Simulation summary

| crystal | symmetry | system | functional | result |
|---|---|---|---|---|
| Pd3Sn | I4/mmm | neutral Sn-on-Pd antisite (site 2 of 2), 32-atom cell | HSE12s | density of states within about 0.4 eV of the Fermi level 0.326 states/eV per atom |
| trilayer nickelate La438 | - | vanadium substitutional on Ni (site 1 of 2), 1 out of 6 | HSE06 | density of states within about 0.4 eV of the Fermi level 0.047 states/eV per atom; spin polarisation near the Fermi level 91.80 %; net spin moment of the cell 7 μB; largest spin moment on one atom 1.883 μB |